Simulation summary

## Pt2Al3 (P-3m1, No. 164), at 5 GPa
r2SCAN results
volumetric change: -2.726 %

## Mo3ReS8 (P-6m2, No. 187), at 0.5 GPa
PBE+D3(BJ) results
volumetric change: -0.921 %